First-principles data

transition-state theory on RPBE//r2SCAN+rVV10 run on α-cristobalite SiO2(101) with 4.9 single silanols per nm², reaction O-ZrCl3* + NH3 → O-ZrCl2(NH2)* + HCl (co-reactant's ligand exchange; following O-H* + ZrCl4 → O-ZrCl3* + HCl; the grafted Zr is bonded to one O and one OH of the surface), 1.63 nm² cell (remark: r2SCAN+rVV10 missed its lab check on barriers; the products lie above the transition state) finished: log10 of the rate of crossing the barrier in s⁻¹ (from the gas at 1 Torr, per free site, 200 °C) = -7.1, log10 of the rate of crossing the barrier in s⁻¹ (from the gas at 1 Torr, per free site, 300 °C) = -5.4, log10 of the rate of crossing the barrier in s⁻¹ (from the gas at 1 Torr, per free site, 400 °C) = -4.1, log10 of the rate constant of crossing the barrier in s⁻¹ (from the adsorbed state, 100 °C) = -7.0, log10 of the rate constant of crossing the barrier in s⁻¹ (from the adsorbed state, 200 °C) = -2.7, log10 of the rate constant of crossing the barrier in s⁻¹ (from the adsorbed state, 300 °C) = 0.2
transition-state theory on HSE06-D3(BJ)//r2SCAN+rVV10 run on H-passivated Si(111), reaction Si2H6(g) + H* → Si2H5* + H2(g) (exchange with a surface group; the molecule's Si atom gives one of its own H atoms to the leaving group, and takes the surface's) at a surface Si atom, 1.15 nm² cell (remark: not checked against measurements) finished: log10 of the rate of crossing the barrier in s⁻¹ (from the gas at 1 Torr, per free site, 400 °C) = -9.2, log10 of the rate of crossing the barrier in s⁻¹ (from the gas at 1 Torr, per free site, 600 °C) = -6.0, log10 of the rate of crossing the barrier in s⁻¹ (from the gas at 1 Torr, per free site, 800 °C) = -3.9, log10 of the rate of crossing the barrier in s⁻¹ (from the gas at 1 Torr, per free site, 1000 °C) = -2.4, log10 of the rate constant of crossing the barrier in s⁻¹ (from the adsorbed state, 400 °C) = -1.8, log10 of the rate constant of crossing the barrier in s⁻¹ (from the adsorbed state, 600 °C) = 1.8
transition-state theory on HSE06-D3(BJ)//r2SCAN+rVV10 run on Si0.5Ge0.5(001)-(2×1), clean surface, reaction AsH3(g) → AsH2* + H* (dissociative adsorption) at the two atoms of one dimer (bare Si and bare Si), 2.46 nm² cell (remark: r2SCAN+rVV10 missed its lab check on barriers; one random arrangement of the alloy) finished: log10 of the rate of crossing the barrier in s⁻¹ (from the gas at 1 Torr, per free site, 800 °C) = 4.5, log10 of the rate of crossing the barrier in s⁻¹ (from the gas at 1 Torr, per free site, 1000 °C) = 4.2, log10 of the rate constant of crossing the barrier in s⁻¹ (from the adsorbed state, 400 °C) = 7.1, log10 of the rate constant of crossing the barrier in s⁻¹ (from the adsorbed state, 600 °C) = 8.4, log10 of the rate constant of crossing the barrier in s⁻¹ (from the adsorbed state, 800 °C) = 9.2, log10 of the rate constant of crossing the barrier in s⁻¹ (from the adsorbed state, 1000 °C) = 9.7